Simulation summary

compound & space group & theory & DOS at the Fermi level (SOC included) [per eV per atom] \\
\hline
monoclinic Cu$_2$ZnSnTe$_2$Se$_2$ & C2, monoclinic & r²SCAN+rVV10 & 0.009 \\
YPtIn & P-62m & DFT-r2SCAN & 0.69 \\